Simulation summary

Q: What does r2SCAN give for W_Ga point defect close to the interface of amorphous Al<sub>2</sub>O<sub>3</sub> on amorphous InGa<sub>3</sub>Zn<sub>2</sub>O<sub>8</sub> (within a-InGa<sub>3</sub>Zn<sub>2</sub>O<sub>8</sub>, 0.6 Å beyond interface 1, first shell of 4 O) (remark: one site in one model; shallow levels aren't counted; includes a wider rearrangement of the stack; a lower state of another sort isn't counted)?
A: The stable charge across the gap of amorphous InGa3Zn2O8 is 3 e.